Calculated properties

Formula	Symmetry	System	Functional	Remark	Result
SrLa$_2$Al$_2$Ge$_4$	P1	ordered Cm structure	PBEsol	-	DOS within ~0.4 eV of E$_F$ 0.450 states/eV per atom
AgCu2O4	P-1	P-1 order with 67% unlike pairs	PBEsol	-	DOS within ~0.4 eV of E$_F$ 0.458 states/eV per atom
Ba$_2$CoPtN	P4/mmm	-	LDA	-	DOS within ~0.4 eV of E$_F$ 0.551 states/eV per atom; largest local spin magnetic moment μ$_{spin}$ 0.546 μ_B
CdSiAs$_2$	Amm2	-	HSE06	-	DOS within ~0.4 eV of E$_F$ 0.175 states/eV per atom
MgNi2O4	Cmcm	-	PBEsol	-	DOS within ~0.4 eV of E$_F$ 0.474 states/eV per atom; degree of spin polarisation around E$_F$ -6.74 %; largest local spin magnetic moment μ$_{spin}$ 0.617 μ_B
AlGaNAs	Pmm2	Pmm2 atomic arrangement with 67% mixed pairs	HSE06	-	DOS within ~0.4 eV of E$_F$ 0.069 states/eV per atom
UReB$_4$	Cmmm	-	PBEsol	doubtful: the average over energy may be far from the value at the Fermi level itself, and can even change the other way	DOS within ~0.4 eV of E$_F$ 0.695 states/eV per atom
Sc$_5$Ge$_3$	P6$_3$/mcm	-3% biaxial strain parallel to (0001)	PBEsol	doubtful: the average over energy may be far from the value at the Fermi level itself, and can even change the other way	DOS within ~0.4 eV of E$_F$ 0.598 states/eV per atom
Mn$_5$Fe$_2$Co$_7$	P4/mmm	-	r²SCAN	-	DOS within ~0.4 eV of E$_F$ 0.587 states/eV per atom; degree of spin polarisation around E$_F$ 61.00 %; largest local spin magnetic moment μ$_{spin}$ 3.253 μ_B
Co$_6$CuNi$_5$	Immm	-	r²SCAN	doubtful: the average over energy may be far from the value at the Fermi level itself, and can even change the other way	DOS within ~0.4 eV of E$_F$ 0.838 states/eV per atom
Ti$_4$SnSe$_6$Te$_4$	P3m1	lattice fixed to that of Hf$_4$SnSe$_6$Te$_4$	SG4	-	DOS within ~0.4 eV of E$_F$ 0.593 states/eV per atom
NpAlGa	P6/mmm	+3.6% biaxial strain in the (0001) plane, other dimensions held	TM	doubtful	DOS within ~0.4 eV of E$_F$ 1.463 states/eV per atom; degree of spin polarisation around E$_F$ -0.63 %; largest local spin magnetic moment μ$_{spin}$ 3.185 μ_B
Sc$_2$CrNi$_9$	P4/mmm	-	WC	-	DOS within ~0.4 eV of E$_F$ 0.859 states/eV per atom; degree of spin polarisation around E$_F$ 31.57 %; largest local spin magnetic moment μ$_{spin}$ 1.135 μ_B
Pd$_3$In$_7$	Im$\bar{3}$m	ε_[001] = +1.2%, uniaxial	r²SCAN	doubtful	DOS within ~0.4 eV of E$_F$ 0.273 states/eV per atom
ordered Al$_{0.25}$Ga$_{0.75}$SnS	Pm	pressurized to 3 GPa	HSEsol	doubtful: the cells may differ in a second way, such as a distortion that only some of them made, so their differences needn't come from the stated change	DOS within ~0.4 eV of E$_F$ 0.221 states/eV per atom
Sc6IrCo5	Cmmm	+1.5% uniaxial strain along [001]	PBEsol	-	DOS within ~0.4 eV of E$_F$ 0.498 states/eV per atom; degree of spin polarisation around E$_F$ 8.33 %; largest local spin magnetic moment μ$_{spin}$ 0.287 μ_B; elastic strain energy 1.008 meV atom⁻¹; uniaxial stress (+ tensile, − compressive) 1.641 GPa